Simulation summary

GaRhSr in P4/nmm
functional: HSE06
bulk modulus: 37 GPa

W4Al3 in I4/mmm
functional: PET-OMat-S (machine-learned potential)
bulk modulus: 195 GPa

Zr2N2S in P-3m1
functional: PET-OMAD-S (machine-learned potential)
bulk modulus: 163 GPa

Cu2RuW in Ama2
functional: PBEsol
bulk modulus: 249 GPa

Ga2AgNaS4 in I-4
functional: PBEsol
bulk modulus: 55 GPa

ordered Zr0.5Ti0.5GeSi in C2/m
functional: PBEsol
bulk modulus: 127 GPa

LaRhF6 in R-3
functional: PBEsol
bulk modulus: 7 GPa

Bi2Al2Ga3Sb3 in C2
functional: PET-OMat-S (machine-learned potential)
bulk modulus: 41 GPa

ordered Cs2Sr2As0.5P0.5Bi in I4mm
functional: MACE-MPA-0 (machine-learned potential)
bulk modulus: 17 GPa

Sc4CuC2S in P-6m2
functional: PET-OMat-S (machine-learned potential)
bulk modulus: 97 GPa

RhIr7 in Fm-3m
functional: PBEsol
bulk modulus: 377 GPa

Ba3SSe2 in Immm
functional: PBEsol
bulk modulus: 42 GPa

YLaLi2Se4 in P2/m
functional: MACE-MPA-0 (machine-learned potential)
bulk modulus: 38 GPa

ordered KSeTe0.5S0.5P in P1
functional: PBEsol
bulk modulus: 9 GPa

Ca4Cd4SiGe3 in I4mm
functional: PBEsol
bulk modulus: 55 GPa

ZrCoNiZn in F-43m
functional: PET-OMat-S (machine-learned potential)
bulk modulus: 142 GPa

CuRh2W in Pmmm
functional: PET-MAD-S 1.6 (machine-learned potential)
bulk modulus: 219 GPa

HgSiPH in P3m1
functional: rev-vdW-DF2
bulk modulus: 23 GPa

ordered Hf0.25Zr0.25Ti0.5Si in Pm
functional: PBEsol
bulk modulus: 155 GPa

AgLi3Br3I in Cm
functional: PBEsol
bulk modulus: 22 GPa

KRb2TeH in P4/mmm
functional: PET-OMat-S (machine-learned potential)
bulk modulus: 14 GPa

TiRu4Zn2Ge in P4/mmm
functional: PBEsol
bulk modulus: 229 GPa

AlRbBr3Cl3 in P1
functional: MACE-MPA-0 (machine-learned potential)
bulk modulus: 7 GPa

Zn2Ir2La in I4/mmm
functional: MACE-MPA-0 (machine-learned potential)
bulk modulus: 110 GPa